DFT results

Mg4TeSe2S (P-4m2) by HSE06 => calculated least direct gap 3.01 eV